- initially clean Mo(110) with 7.2 H atoms added per nm², recoil ejection of Mo from the surface, kick along the outward normal to the Mo atom, which has 10 Mo-Mo and 2 Mo-H bonds to the surface and lies 1.11 Å below the highest atom, 0.84 nm² cell at 0 K: RPBE on r²SCAN geometries (remark: the same calculation in r2SCAN missed its lab check on differences between elements' cohesive energies) energy cost of removing a neutral molybdenum atom with all atomic positions fixed 7.31 eV
- beta-Si3N4, P_Si, charge -3, P relaxed off the site, like an interstitial beside a vacancy: PBEsol (partly with r²SCAN force constants) + T-matrix (remark: not checked against measurements; the defect's scattering is probably a little low; a charged defect's resonance can depend on the cell's size; this method makes the pure crystal's conductivity far too high) first (lowest) phonon-scattering resonance frequency, from phase shifts, whether sharp or broad 4.4 THz
- In2O3 in the amorphous phase, O atom (bonded to 3 In at 2.08 to 2.17 Å), defect-free, quenched sample 6: r2SCAN (remark: such values missed their lab check; a learned potential made the glass) C_Q(¹⁷O) 3.85 MHz, asymmetry parameter of the nuclear quadrupole interaction 0.05
- breaking of the Zr-O bond in a cluster model of ZrO2, Zr(OH)3-OZr(OH)3, on reaction with HF2⁻ in the aqueous phase, 4 further explicit waters, etchant at 1 mol/L, a path on which the metal first binds the new group: ωB97M-V/C-PCM//B3LYP-D4 (remark: this method missed its lab check; the change with temperature is unreliable; the metal has fewer neighbors than in many solids, so may react far more easily than its film; the metal may hold too few waters; ωB97M-V's barriers on metals are below measured ones; forms with a further bridge, which can be much lower, were left out) log10 of the reaction rate per bond in 1/s from the Eyring equation at 80 °C with 1 M etchant 6.0
- amorphous gallium zinc oxide with an atomic Ga:Zn ratio of 1:2, O atom (neighbours Zn at 1.89 Å (which has 2 O), Zn at 1.92 Å (4 O), Zn at 1.95 Å (4 O); 2.8 Å from the defect) at an O vacancy (charge 0; the missing O was bonded to 4 Zn; nearest metals Zn at 1.4 Å, Zn at 1.4 Å, Zn at 1.7 Å, Zn at 3.1 Å and Zn at 3.4 Å): r2SCAN (remark: not checked against measurements; a learned potential made the glass; with the core hole its sign may differ) initial-state chemical shift of the O 1s binding energy from its mean in the defect-free film -0.65 eV, O 1s binding energy shift without final-state effects, relative to the same atom in the absence of the defect -0.91 eV
- α-cristobalite SiO2(101) with 4.9 single silanols per nm², C atom (in C7H9O3Ru; bonded to H, O and 2 C; one of 2 alike) of the adsorbed product of the step O-Ru(EtCp)* + O3 → O-Ru(EtCpO3)* (earlier: Ru(EtCp)(dmpd) binds at O-H and loses dmpd as Hdmpd; dmpd = 2,4-dimethylpentadienyl), coverage 0.61 per nm²: HSE06 ΔSCF on r²SCAN+rVV10 geometries (remark: not checked against measurements; the product may have lower forms) core-level C 1s binding-energy shift (relative to C bonded to H, 2 C and Ru in gaseous Ru(EtCp)(dmpd), C-C 1.43 Å, C-Ru 2.22 Å) 2.22 eV
- initially bare α-Al2O3(1-102), after replacing 4.1 O per nm² by S, reaction O(surface) + H2S(g) → S(surface) + H2O(g), 1.22 nm² cell: (RPA+rSE)@PBEsol//r²SCAN+rVV10 (remark: not checked against measurements) avg. reaction energy, zero to current coverage 0.81 eV
- ZrSSe/SnSe2 van der Waals bilayer midway between AbC AcB and AbC BaC stacking, upper ZrSSe layer with S facing SnSe2, Se facing vacuum and Zr in between, sites lettered from the bottom, anions in capitals, strained to a common lattice: rev-vdW-DF2 (remark: not checked against measurements; sensitive to the choice of valence shells) ΔE vs. AbC AcB stacking 6.51 meV per unit cell, interlayer distance between facing atomic planes 3.112 Å
- amorphous Si44O66 (SiOₓ, x = 1.5), reaction Si-O + NH3 → Si-NH2 + H-O of one molecule with one Si-O bond, at one 1.63 Å bond picked for a low transition state, with the attacked Si bonded to 3 O and 1 Si, and the leaving O to 2 Si at an angle of 157° to the bond: PBE0-D3(BJ) on r²SCAN+rVV10 geometries (remark: the glass is a bond-switching model) calculated supercell bandgap at the Γ point prior to insertion of the molecule 4.58 eV, calculated E_g (supercell, Γ, pre-reaction complex) 4.63 eV, calculated cell bandgap at the Γ point after the reaction 4.54 eV
- amorphous In-Ga-Zn oxide (In:Ga:Zn = 1:2:1), Ga atom (neighbours O at 1.80, 1.85 and 1.86 Å; nearest metal Zn at 2.81 Å; 1.59 Å from the defect) with the most spin in its sphere at an O vacancy with one H 2.0 Å away (charge 0; as H on metal; the missing O was bonded to 2 Ga and 1 Zn; the metals nearest to the vacant site are Ga at 1.6 Å, Zn at 2.1 Å, Ga at 2.3 Å, Ga at 3.1 Å and Zn at 3.1 Å): LAK on r²SCAN geometries (remark: not checked against measurements; a learned potential made the glass; the isotropic part lacks core polarization; this form is never the stable one in HSE06) A_iso(⁶⁹Ga) 1490 MHz, smallest-magnitude ⁶⁹Ga A-tensor principal value 1413 MHz, principal ⁶⁹Ga HFCC (middle in magnitude) 1416 MHz, ⁶⁹Ga hyperfine tensor eigenvalue of greatest magnitude 1642 MHz
- H2 adsorbed on the silicon-terminated (112) face of tetragonal WSi2 already covered with 12.1 oxygen atoms per square nanometer, 1.24 nm² cell: optB88-vdW//rev-vdW-DF2 (remark: the same calculation in rev-vdW-DF2 missed its lab check on clean surfaces; the surface itself rearranges; may include a further rebuilding of the surface) binding energy to the surface (negative if bound) -0.12 eV, ΔΔE_ads vs. clean surface (positive = weaker binding) -0.04 eV
- thermal ALD of Co on Co(0001) from Co(CO)3(NO), then CH3CH2OH, doses: 10 Pa for 2 s then 100 Pa for 10 s, with 5 s purges: a mean-field microkinetic model on RPBE//rev-vdW-DF2 (worse than guessing on published processes) (remark: this model missed its lab check; the model has no sink for the precursor's carbon, so any that stays limits growth; self-limited growth) net number of Co atoms deposited per unit area per cycle at 300 °C 2.6 atoms/nm²
- B-O bond cleavage of the anion [B(OH)3-OSiH3]⁻ (model of BSG) by HF (aq), 3 further explicit waters, etchant at 1 mol/L, dissociative path: r²SCAN-D4/SMD//B3LYP-D4 (remark: this method missed its lab check; the change with temperature is unreliable) log10 of the reaction rate per bond in 1/s from the Eyring equation at 80 °C with 1 M etchant 7.4
- β-Ga2O3 (C2/m), nearest-neighbor Ti_Ga–Li_Ga pair, charge +2, spin 3/2, on the Ga site with 4 O at a mean 1.84 Å and the Ga site with 6 O at a mean 2.00 Å, about Cs symmetry, nucleus: O with 1 Li at 1.93 Å and 2 Ga at 2.03 Å, with the most spin: DD-PBE0 on HSE06 geometries (remark: the ground state is unsure) ¹⁷O isotropic hyperfine coupling constant -16.8 MHz, electron–nuclear dipolar coupling constant T for ¹⁷O (A∥ = A_iso + 2T) -45.0 MHz, ¹⁷O C_Q -15.0 MHz, Voronoi atomic spin population ρ 0.936 electrons
- loss of one H atom from adsorbed CHCF to the Ir(100) surface, leaving CCF* and H*: rev-vdW-DF2 (remark: not checked against measurements) surface reaction energy ΔE, each adsorbate in its own cell 0.46 eV
- GaAs (F-43m), Au_Ga at the Ga core of the perfect 60° dislocation, Burgers vector 1/2⟨110⟩, line along ⟨110⟩, glide plane (111), core structure: glide set, with a 5/7 ring and a single period, one defect per 16.0 Å of line: HSE06 on r²SCAN geometries (remark: not checked against measurements) thermodynamically stable defect charge state at the core, midgap Fermi level -2 e, lowest-formation-energy charge state in the bulk crystal, E_F at midgap -1 e, ε(+1/0) − E_VBM in the bulk 0.02 eV, ε(0/-1) − E_VBM in the bulk 0.36 eV, ε(-1/-2) − E_VBM in the bulk 0.70 eV